First-principles data

| formula | symmetry | system | functional | remark | net p spin on the atom (in its PAW sphere) [electrons] |
|---|---|---|---|---|---|
| AlN (aluminium nitride) | - | Zn–Be complex (Zn_Al–Be_Al), charge +1, spin 3/2, about Cs symmetry, nucleus: N with 1 Be at 1.77 Å, 2 Al at 1.92 Å and 1 Zn at 2.17 Å, 3.11 Å from the atom with the most spin | HSE06 | a lower, rearranged state exists; a state with opposed spins is lower; the ground state is unsure | 0.427 |
| α-aluminium oxide | R-3c | Ge–C complex (Ge_Al–C_Al), charge +1, spin 1/2, about C3 symmetry, nucleus: O with 1 C at 1.39 Å and 3 Al at 1.97 to 2.16 Å, 1.39 Å from the atom with the most spin, mean of 3 alike | HSE06 | - | 0.041 |
| monoclinic zirconium oxide | - | vacancy–La complex (V_O–La_Zr), charge +2, spin 1/2, on the O site with 3 Zr at a mean 2.09 Å, about C1 symmetry, nucleus: O with 3 Zr at 2.04 to 2.16 Å, 2.77 Å from the atom with the most spin | HSE06 | - | 0.034 |